{"compound": "AlV₄Se₈", "space_group": "F4̄3m", "system": "same cell size and shape as V₄AlS₈", "method": "PBE", "average distance from each atom to its closest neighbor [Å]": 2.356, "mean first-shell distance ⟨R⟩ for the Se site [Å]": 2.449}
{"compound": "NiPt₂Co", "space_group": "Cmmm", "method": "PET-OMat-S (machine-learned potential)", "bulk modulus B0 [GPa]": 182}
{"compound": "Al₈YCs", "space_group": "C2/m", "method": "LDA", "mean atomic volume [A^3/atom]": 21.3}
{"compound": "TaSbO₅", "space_group": "I4mm", "method": "PBE", "mean atomic volume [A^3/atom]": 19.1}